DFT results

Q: What does r2SCAN give for LaZn4Ge3 [P4/mmm]?
A: The Fermi-level DOS projected onto La 5d orbitals (per eV per La atom) is 0.35, the Fermi-level DOS projected onto La 4f orbitals (per eV per La atom) is 0.13, the Fermi-level DOS projected onto Zn 3d orbitals (per eV per Zn atom) is 0.007, the Fermi-level DOS projected onto Ge 4s orbitals (per eV per Ge atom) is 0.023 and the Fermi-level DOS projected onto Ge 4p orbitals (per eV per Ge atom) is 0.18.

Q: What does r²SCAN+rVV10 give for Cs2Pb3Br8 [C2/m] (remark: elastically unstable)?
A: The crystal density is 4.53 g/cc.